First-principles data

RhPtSi (F-43m)
functional: r²SCAN
net spin moment: 0.00 μ_B/atom

LiVS2 (C2/m)
functional: r²SCAN+rVV10
shear modulus μ: 50 GPa
elastic modulus (E): 121 GPa

AlSe (P63/mmc), carriers: holes, per-atom: 0.1
functional: r²SCAN
superconducting critical temperature T_c at a hole concentration of 0.1 per atom in r2SCAN: 3.9 K
superconducting critical temperature T_c at a hole doping of 0.1 per atom (anisotropic theory, r2SCAN): 4.1 K
electron-phonon coupling strength calculated with r2SCAN at a hole concentration of 0.1 per atom: 0.78
logarithmic average phonon frequency ω_log at 0.1 holes per atom in r2SCAN: 8.0 meV

NaGaSi7P2 (P21/m), temperature: 300
functional: Boltzmann equation in PET-MAD, on a structure that the potential relaxed and DFT didn't
relative coherence contribution to the lattice thermal conductivity at 300 K (BTE, machine-learned potential): 3.51 %
fraction of the scattering of heat-carrying phonons arising from four-phonon (4ph) processes at 300 K in a Boltzmann transport calculation with a machine learning interatomic potential (MLIP): 13.2 %
phonon mean free path at 50% cumulative lattice thermal conductivity at 300 K (BTE, machine-learning potential): 27.9 nm
phonon thermal conductivity along a at 300 K from the BTE with MLIP force constants: 9.31 W/(m K)
phononic thermal conductivity κ_ph parallel to the crystallographic b axis at 300 K from the BTE with a machine learning potential (MLP): 12.56 W/(m K)
c-axis lattice thermal conductivity at 300 K from the Boltzmann transport equation with a machine-learned potential: 2.39 W/(m K)

Pd2Si (P-62m), wavelength: 633, thickness: 10
functional: r²SCAN, for the best-conducting or the mean polarisation
remark: above a zero of ε1 at 1.08 eV that is too damped to count
ħω_p of the lowest plasmon (most conductive polarisation or polarisation average): 16.36 eV

K2GeH2 (P-1)
functional: r²SCAN
shear modulus μ: 4 GPa
elastic modulus (E): 9 GPa

Si2(CN2)N2 (C2)
functional: r²SCAN+rVV10
volume per atom: 12.7 Å3/atom

InNb2O6(100) (P42/mnm)
functional: r²SCAN
surface energy σ: 0.60 J/m^2

Pb3SbTe2 (Immm)
functional: r²SCAN+rVV10
principal plasma energy ratio ħω_p,mid/ħω_p,max: 0.65
planar-surface α_s: 36 %
plasmonic quality factor −ε_1/ε_2 at 350 nm: 1.61
reflectivity at 350 nm: 75 %
polarization contrast in reflectance at 350 nm: 2 points

GeSb12O20 (I23)
functional: r²SCAN with independent particles and HSE06's gap
Abbe coefficient: 16.4
polarization-dependent absorption edge shift: 0.00 eV
electronic contribution to the relative permittivity at the independent-particle level: 5.33
theoretical maximum solar cell efficiency for a film 500 nm thick: 0.2 %
optical absorption coefficient α at 589 nm: 0.00 per μm

Mg4Te3S (P3m1), (11-20) surface
functional: r²SCAN+rVV10
surface energy σ: 0.41 J/m^2

WMo3 (Fm-3m)
functional: r²SCAN
v_F (rms): 8.06 10⁵ m/s